Calculated properties

Compound & Symmetry & Theory & Result \\
\hline
Ag₂InGeS₄ & I4̄, #82 & r²SCAN & Ge–S nearest-neighbor distance 2.40 Å; In–S nearest-neighbor distance 2.49 Å; Ag–S nearest-neighbor distance 2.55 Å \\
Sc₆NiSn₂ & P6̄2m, #189 & r²SCAN & Sc–Ni nearest-neighbor distance 2.61 Å; Sc–Sn nearest-neighbor distance 3.04 Å \\
PbGe₂Cl₆ & C2/c, #15 & r2SCAN+rVV10 & Ge–Cl nearest-neighbor distance 2.31 Å; Pb–Cl nearest-neighbor distance 2.73 Å \\
Rb₂AgPSe₄ & P1̄, #2 & r2SCAN+rVV10 & P–Se nearest-neighbor distance 2.19 Å; Ag–Se nearest-neighbor distance 2.57 Å; Rb–Se nearest-neighbor distance 3.36 Å \\
Zr₂Ni₂Sn & P4₂/mnm, #136 & r²SCAN & NN Ni–Ni separation 2.51 Å; Zr–Ni nearest-neighbor distance 2.63 Å; Ni–Sn nearest-neighbor distance 2.80 Å \\
Mn3Rh4Si & I4/mmm & r²SCAN & Mn–Rh nearest-neighbor distance 2.56 Å; Rh–Si nearest-neighbor distance 2.56 Å \\
Hf₄GeC₂P & P6̄m2, #187 & r²SCAN & Hf–C nearest-neighbor distance 2.29 Å; Hf–P nearest-neighbor distance 2.62 Å; Hf–Ge nearest-neighbor distance 2.85 Å \\
NdCo₁₂B₆ & R3̄m, #166 & r²SCAN & Co–B nearest-neighbor distance 2.02 Å; Nd–B nearest-neighbor distance 3.03 Å \\
ZrTiNi₂ & R3̄m, #166 & r²SCAN & Ti–Ni nearest-neighbor distance 2.47 Å; Zr–Ni nearest-neighbor distance 2.65 Å \\
K₂LiMnAs₂ & Ibam, #72 & r2SCAN+rVV10 & Mn–As nearest-neighbor distance 2.52 Å; Li–As nearest-neighbor distance 2.68 Å; K–Li nearest-neighbor distance 3.34 Å \\
Tl₂IrI₂Br₄ & C2/m, #12 & r2SCAN+rVV10 & Ir–Br nearest-neighbor distance 2.51 Å; Ir–I nearest-neighbor distance 2.62 Å; Tl–Br nearest-neighbor distance 3.27 Å \\
Mn5NiPd6 & Immm & r²SCAN & Mn–Pd nearest-neighbor distance 2.65 Å; Ni–Pd nearest-neighbor distance 2.70 Å \\
Cs₂Mg₃ScF₁₂ & R3̄m, #166 & r²SCAN & Mg–F nearest-neighbor distance 1.96 Å; Sc–F nearest-neighbor distance 2.01 Å; Cs–F nearest-neighbor distance 3.21 Å \\
Sr2Cu3Ga2 & C2/m & r²SCAN & Cu–Ga nearest-neighbor distance 2.45 Å; Sr–Cu nearest-neighbor distance 3.18 Å \\
Ba4MgAg3 & Pmm2 & r²SCAN & Mg–Ag nearest-neighbor distance 2.92 Å; NN Ag–Ag separation 2.96 Å; Ba–Ag nearest-neighbor distance 3.45 Å; Ba–Mg nearest-neighbor distance 3.60 Å \\
YSeS & P2₁/c, #14 & r²SCAN & NN Se–Se separation 2.49 Å; Y–S nearest-neighbor distance 2.77 Å \\